Simulation summary

Nd<sub>2</sub>O<sub>5</sub>C (No. 63) was studied in DFT-r2SCAN, where its electron effective mass for density of states calculations equals 1.7 m_e, its effective density of states in the conduction band at 300 K equals 5.8e+19 per cm³, its ΔE to next CB equals 0.00 eV, its hole eff. mass equals 1.9 m_e, its hole density-of-states effective mass equals 3.1 m_e and its effective density of states in the valence band at 300 K equals 1.4e+20 per cm³.
W<sub>2</sub>NpNaO<sub>8</sub> (No. 82) was studied in r2SCAN+U, where its O 2p orbital occupancy per atom equals 4.8 and its O 2p-band center vs. VBM (occupied states) equals -4.86 eV.